Calculated properties

We ran r2SCAN, for the best-conducting or the mean polarisation on tetragonal Y3AsS2 [I4/mmm] (remark: above a zero of ε1 at 2.09 eV that is too damped to count) and found that its first plasmon energy E_p (best-conducting or mean polarisation) is 17.53 eV. We ran r2SCAN+rVV10 on tetragonal RbCd4Sb3 [P4/mmm] and found that its formation enthalpy is -0.25 eV per atom. When hexagonal SrPd3Cu2 [P6/mmm] is calculated with DFT-r2SCAN, the formation enthalpy is -0.39 eV per atom. We ran DFT-PBE on Mn3ZnN [Pm-3m] and found that its max. atomic moment is 2.22 Bohr magnetons, its magnetization is 0.00 T, its abs((N_↑ − N_↓)/(N_↑ + N_↓)) at E_F is 0.0 % and its energetic preference for ferromagnetism over the lowest-lying alternative ordering is -48 meV per magnetic atom. Experimentally, Mn3ZnN (Pm-3m) has an ordered moment of 0.617 μB (cubic, for Mn, 4.2 K, Mn I site). We ran DFT-r2SCAN on KTiS2 [P63/mmc] and found that its calculated bandgap is 0.00 eV. When triclinic Tl2Te3(PF6)2 [P1] is calculated with r2SCAN+rVV10, the crystallographic density D_x is 4.95 g/cm^3, the energy relative to the most stable decomposition products is 36 meV per atom and the cohesion energy is 3.85 eV per atom. When Ba2(BH4)As [R3m] is calculated with the Bethe-Salpeter equation (on r2SCAN's bands), the S_1 exciton binding energy (BSE) is 0.249 eV, the first bright exciton energy above S_1 is 5 meV, the total oscillator strength of the first bright excitonic transition is 0.48 per nm³ and the exciton singlet–triplet splitting is 38.5 meV. When orthorhombic CsZnInCl4 [Pnma] is calculated with r2SCAN+rVV10, the formation enthalpy is -1.62 eV per atom. When CsNbMoN4 [P63] is calculated with DFT-r2SCAN, the magnetic moment per atom is 0.00 Bohr magnetons per atom. When tetragonal AcHO [P4_2/mmc] is calculated with r2SCAN+D4, the average volume per atom is 16.9 Å^3/atom. When tetragonal LaAg2In2 [I4/mmm] is calculated with DFT-r2SCAN, the highest Γ-point phonon frequency without LO–TO splitting is 179 cm⁻¹, the lowest optical phonon frequency is 57 cm⁻¹ and the ν(La) for oscillation in unison with its own images is 70 cm⁻¹. We ran vdW-DF3-opt2 on monoclinic RhTeCl [C2/m] and found that its formation enthalpy is -0.60 eV per atom. We ran DFT-r2SCAN on beta-In2Se3 [R-3m] and found that its electronic contribution to the dielectric constant is 10.21. In experiments on In2Se3 (phase not stated), the electronic permittivity is 9.53. When trigonal CaBePH [P3m1] is calculated with DFT-HSE06, the calculated direct gap E_g^dir is 3.05 eV, the crystallographic density D_x is 2.50 g/cm^3 and the energy relative to the most stable decomposition products is -92 meV per atom. We ran r2SCAN+rVV10 on rhombohedral HgTl3 [R-3m] and found that its ω_p (maximum over directions) is 9.15 eV and its plasma frequency spread Δω_p (max − min) is 1.48 eV. When KLiZnO2 [P3m1] is calculated with DFT-r2SCAN, the electron effective mass is 0.36 mₑ. When tetragonal Ta3Si2 [P4/mbm] is calculated with r2SCAN, from the optical spectrum, the ω_p,intra is 4.20 eV. We ran DFT-r2SCAN on monoclinic KTl3Ca4F12 [Pm] and found that its crystallographic density D_x is 5.04 g/cm^3, its energy relative to the most stable decomposition products is 26 meV per atom and its cohesion energy is 4.66 eV per atom. When monoclinic VO2F [Cc] is calculated with DFT (LDA), the magnetic moment per atom is 0.00 Bohr magnetons per atom. When hexagonal Mo4PdP5 [P6_3/mmc] is calculated with DFT-r2SCAN, the magnetic moment per atom is 0.00 Bohr magnetons per atom. When tetragonal KAgBeF4 [I-4] is calculated with r2SCAN+rVV10, the average volume per atom is 14.5 Å^3/atom. When tetragonal CaZnN [P4/nmm] is calculated with r2SCAN+rVV10, the formation enthalpy is -0.63 eV per atom. When CuAlSn2P4 [I-4] is calculated with a calculation of effective masses (r2SCAN on HSE06's structure, without spin-orbit coupling), the m_h* along the lightest direction is 0.39 mₑ, the m_h* along the heaviest direction is 0.50 mₑ, the separation ΔE between the top valence band and the next lower band at the hole band edge is 0.00 eV, the smallest splitting between the lowest and next conduction bands near the conduction band minimum is 0.10 eV, the smallest energy separation to the next band among states near the valence band maximum is 0.00 eV and the r2SCAN mean effective mass m* of the heavier carrier type is 0.42 mₑ. When TlScO2 [Pmmn] is calculated with DFT-HSE06, the calculated bandgap is 1.03 eV.